Within r2SCAN+rVV10, 68SnO2·32ZnO glass (remark: a learned potential made the glass) is found to have a density of 6.303 g/cm³, a Young's modulus of 118 GPa, a mean coordination of the cations of 5.37, a mean bond length of 2.049 Å and a formation energy of -1.70 eV/atom.

Within r2SCAN+rVV10, 38ZrO2·35HfO2·27TiO2 glass (remark: a learned potential made the glass) is found to have a density of 6.540 g/cm³, a Young's modulus of 141 GPa, a mean coordination of the cations of 6.27, a mean bond length of 2.076 Å and a formation energy of -3.59 eV/atom.